DFT results

When Ca3Pt2Zn2P4 (P-3m1) is calculated with DFT-r2SCAN, the plasma frequency is 3.98 eV, the rms Fermi velocity is 7.12 ×10⁵ m/s, the resistivity times mean free path is 25.2 ×10⁻¹⁶ Ω m², the lowest plasma frequency is 0.27 eV, the highest plasma frequency is 4.87 eV and the resistivity times mean free path along best axis is 16.9 ×10⁻¹⁶ Ω m².
We ran DFT-r2SCAN on CoPd12Au3 (P4/mmm, No. 123) and found that its resistivity times mean free path along worst axis is 9.78 ×10⁻¹⁶ Ω m² and its spin polarisation of current is 27 %.
When LaFe2C2 (Fddd, No. 70) is calculated with DFT-r2SCAN, the volume is 12.1 Å³ per atom.
When Ba2CdPuO6 (P2_1/c, No. 14) is calculated with DFT-HSE06, the calculated band gap is 2.74 eV.
When Cr2VTe6 (C2/m, No. 12) is calculated with r2SCAN+rVV10, the mean Bader basin volume (Cr) is 11.9 Å³, the mean Bader basin volume (V) is 11.4 Å³ and the mean Bader basin volume (Te) is 33.1 Å³.
We ran r2SCAN+rVV10 on Cd4SeS3 (R3m, No. 160) and found that its shear modulus is 15.6 GPa, its Young's modulus is 43.1 GPa, its Poisson ratio is 0.38, its density is 5.02 g/cm³, its hydrostatic bulk modulus is 60.5 GPa and its universal anisotropy index is 1.5.
We ran r2SCAN+rVV10 on CsNaPaCl6 (P-31c) and found that its magnetic moment is 0.11 μB per atom.
When Li4RuH6 (R-3c, No. 167) is calculated with DFT-r2SCAN, the field gradient Vzz (Ru) is 1.76 ×10²¹ V/m², the field gradient's asymmetry (Ru) is 0.00, the quadrupole coupling size (Ru) is 19.6 MHz, the highest NQR line (Ru) is 5.87 MHz, the field gradient Vzz (H) is 0.93 ×10²¹ V/m² and the field gradient's asymmetry (H) is 0.09.
We ran DFT-r2SCAN on ZrNbMn (I4mm, No. 107) and found that its states at the Fermi level per eV per atom of its element (Zr 4d) is 0.59, its states at the Fermi level per eV per atom of its element (Nb 4d) is 0.53 and its states at the Fermi level per eV per atom of its element (Mn 3d) is 0.43.
When CaYIr (F-43m) is calculated with DFT-r2SCAN, the nearest neighbours (Ca–Ir) is 2.94 Å and the nearest neighbours (Y–Ir) is 2.94 Å.
We ran DFT-HSE06 on AlW4Se8 (F-43m, No. 216) and found that its calculated band gap is 0.88 eV.
We ran DFT-r2SCAN on BaRuGa3 (Pm-3m, No. 221) (remark: metallic, and in good metals electrons carry most of the heat) and found that its bulk over shear modulus is 1.74, its longitudinal sound speed is 4.69 km/s, its transverse sound speed is 2.68 km/s, its mean sound speed is 2.98 km/s, its Debye temperature is 314 K and its minimum lattice thermal conductivity is 0.70 W/(m K).
When K2Rh2SnO6 (C2/m) is calculated with DFT-HSE06, the calculated least direct gap is 3.80 eV, the calculated band gap with spin-orbit coupling is 3.70 eV and the calculated least direct gap with spin-orbit coupling is 3.77 eV.
When CaAg8Zn2 (C2/m, No. 12) is calculated with DFT-r2SCAN, the absorption of a small sphere in water (400 to 700 nm) is 19 μm²/μm³ and the absorption of a small sphere in water (700 to 1350 nm) is 3.0 μm²/μm³.
When BaMgWF7 (P2_1/c, No. 14) is calculated with r2SCAN+U, the mean Bader basin volume (Ba) is 23.9 Å³, the mean Bader basin volume (Mg) is 4.5 Å³, the mean Bader basin volume (W) is 13.6 Å³ and the mean Bader basin volume (F) is 13.8 Å³.
When K2AgAuH6 (I4/mmm) is calculated with DFT-r2SCAN, the calculated band gap is 1.71 eV.
When Ta8W2Ru (C2/m, No. 12) is calculated with DFT-r2SCAN, the width of hyperbolic range is 0.00 eV and the mean interband ε2 from 800 to 2500 nm is 44.
When Cs2Sc2Sb2O7 (P-3m1, No. 164) is calculated with DFT-r2SCAN, the nearest neighbours (Sc–O) is 1.90 Å, the nearest neighbours (Sb–O) is 1.95 Å and the nearest neighbours (Cs–O) is 3.27 Å.
When LiGa(SeO4)2 (C2/m) is calculated with DFT-r2SCAN, the mean Bader basin volume (Li) is 3.3 Å³, the mean Bader basin volume (Ga) is 6.9 Å³, the mean Bader basin volume (Se) is 8.1 Å³ and the mean Bader basin volume (O) is 14.5 Å³.
We ran DFT-r2SCAN on Li2Ba2CeS5 (C2/m, No. 12) and found that its hole mass (at 13° from the normal to the ab plane) is 1.7 m_e, its hole mass (along b) is 3.0 m_e and its hole mass (at 13° from a) is 4.1 m_e.
When FeAsO2Cl (P2_1/m, No. 11) is calculated with r2SCAN+U, the shear modulus is 20.2 GPa, the Young's modulus is 55.3 GPa, the Poisson ratio is 0.37, the density is 4.34 g/cm³, the hydrostatic bulk modulus is 63.9 GPa and the universal anisotropy index is 16.
When LaCe3O4Br4 (Amm2, No. 38) is calculated with r2SCAN+rVV10, the electron mass (along a) is 1.6 m_e, the electron mass (along b) is 1.8 m_e and the electron mass (along c) is 6.7 m_e.
We ran DFT-r2SCAN on Sc2PtGe2 (P4/mbm, No. 127) and found that its reflectance (450 nm) is 45 %, its reflectance (550 nm) is 45 %, its reflectance (633 nm) is 45 % and its reflectance (650 nm) is 45 %.
When Ba16Rh3Au5 (Cm, No. 8) is calculated with DFT-r2SCAN, the mean Bader charge (Ba) is 0.85 e, the mean Bader charge (Rh) is -1.88 e and the mean Bader charge (Au) is -1.59 e.
We ran DFT-r2SCAN on LaCu6 (Pnma) and found that its electrons per atom (filled shells, La 5d) is 2.7, its band centre from the Fermi level (filled shells, La 5d) is -2.74 eV, its electrons per atom (filled shells, La 4f) is 0.2, its band centre from the Fermi level (filled shells, La 4f) is -2.30 eV, its electrons per atom (filled shells, Cu 3d) is 9.7 and its band centre from the Fermi level (filled shells, Cu 3d) is -2.99 eV.
We ran DFT-r2SCAN on CuAu3Al2 (C2/m) and found that its resistivity times mean free path along worst axis is 15.1 ×10⁻¹⁶ Ω m².
We ran DFT-r2SCAN on Ti3AgC (Pm-3m) and found that its reflectance (450 nm) is 55 %, its reflectance (550 nm) is 55 %, its reflectance (633 nm) is 55 % and its reflectance (650 nm) is 53 %.
When C13H18N2O3 (P21) is calculated with r2SCAN+rVV10, the energy above hull is 246 meV/atom, the cohesive energy is 4.61 eV/atom and the density is 1.31 g/cm³.
We ran r2SCAN+U on Li4MnSiO6 (C2, No. 5) and found that its electron effective mass is 16.00 electron masses.
When Nb2O5 (P2_12_12_1, No. 19) is calculated with DFT-r2SCAN, the formation energy is -2.82 eV per atom. When Nb2O5 (phase not stated) is measured, the formation enthalpy is -1900 kJ/mol (298 K).
We ran r2SCAN+rVV10 shifted to the HSE06 gap on Cs2TiBr4F2 (C2/m, No. 12) and found that its refractive index at long wavelengths is 1.88, its electronic permittivity is 3.52, its refractive index at 589 nm is 1.97, its birefringence at long wavelengths is 0.224, its birefringence at 589 nm is 0.324 and its Abbe number is 9.6.
When HfTaMn (Imma, No. 74) is calculated with DFT-r2SCAN (remark: metallic, and in good metals electrons carry most of the heat), the bulk over shear modulus is 2.04, the longitudinal sound speed is 4.02 km/s, the transverse sound speed is 2.19 km/s, the mean sound speed is 2.44 km/s, the Debye temperature is 281 K and the minimum lattice thermal conductivity is 0.70 W/(m K).